First-principles data

tetragonal AlRh2Si (space group P4/mmm) by MACE-MPA-0 (machine-learned potential) => lowest optical phonon at the zone centre (negative if imaginary) 65.97 cm⁻¹
Zr2PtCuAl4 (space group Amm2) by PBEsol => lowest optical phonon at the zone centre (negative if imaginary) 99.74 cm⁻¹, electron-phonon coupling constant λ 0.389, electrons' mean free path at 300 K 5.001 nm
orthorhombic HfIrRhNi (space group Pmmm) by PBEsol => lowest optical phonon at the zone centre (negative if imaginary) 124.3 cm⁻¹, electron-phonon coupling constant λ 0.309, electrons' mean free path at 300 K 7.130 nm
Y2O2S (space group P-3m1), on the lattice of Bi2O2S by r2SCAN => lowest optical phonon at the zone centre (negative if imaginary) 117.9 cm⁻¹